Compound & Space group & System & Method & Remark & Result \\
\hline
PtAl$_{2}$ (platinum dialuminide) & Fm$\bar{3}$m & Ga-for-Pt substitution ($\mathrm{Ga_{Pt}}$) & PBEsol on r2SCAN geometries & not checked against measurements & Ga impurity formation energy, referenced to bulk Ga and bulk Pt 2.12 eV \\
TiAlN$_{2}$ & I4$_{1}$/amd & Re-for-Al substitution ($\mathrm{Re_{Al}}$), chemically ordered alloy & RPBE on r2SCAN geometries & not checked against measurements & Re impurity formation energy, referenced to bulk Re and bulk Al 2.49 eV \\
WN (tungsten mononitride) & Pm$\bar{3}$m & Os-for-N substitution ($\mathrm{Os_{N}}$), chemical potentials bounded by the elemental phases or spontaneous vacancy formation, competing compounds not considered & RPBE on r2SCAN geometries & not checked against measurements & solution energy of Os under W-rich conditions, relative to bulk Os 2.50 eV; solution energy of Os under N-rich conditions, relative to bulk Os 2.97 eV \\
V$_{2}$AlC (vanadium aluminum carbide) & P6$_{3}$/mmc & Y-for-vanadium substitution ($\mathrm{Y_{V}}$) & RPBE on r2SCAN geometries & not checked against measurements & Y impurity formation energy, referenced to bulk Y and bulk V 2.23 eV \\